DFT results

HSE run on monoclinic Al2GaInN4 [C2/m], under 4 GPa finished: longest N–X distance (X = first-shell neighbor) = 2.221 Å, volumetric strain = -1.591 %
r²SCAN run on monoclinic Al2GaIn2N5 [Cm] finished: Γ-point frequency of the computational cell's topmost phonon branch = 734.3 cm-1, formation energy referenced to the Imm2 phases of Ga3Al2N5 and In3Al2N5 = 9.186 meV per atom